Computed values

formula  symmetry  theory  remark  top zone-centre optical mode [cm^-1]
NaAgSe  P4/nmm, tetragonal  PBE  doubtful: the pseudopotential, basis or grid may have caused an error; without LO-TO splitting  155